| Formula | Space group | Case | Theory | Result |
|---|---|---|---|---|
| WC | P-6m2, no. 187 | WC-type structure, under a constant hydrostatic pressure of 8 GPa, in shear on (0001) along [1-100], other stresses relaxed, stress and strain counted from the hydrostatic state | RPBE | true shear stress (at 15.7% shear strain) 35.8 GPa; true shear stress (at 17.5% shear strain) 35.0 GPa; true shear stress (at 21% shear strain) 31.6 GPa |
| SiC | F-43m | in shear on (001) along [110], other stresses relaxed | r2SCAN meta-GGA | true shear stress (at 1.4% shear strain) 3.68 GPa; true shear stress (at 3.5% shear strain) 9.16 GPa; true shear stress (at 7% shear strain) 18.0 GPa; true shear stress (at 10.5% shear strain) 26.4 GPa; true shear stress (at 14% shear strain) 34.0 GPa; true shear stress (at 17.5% shear strain) 40.7 GPa |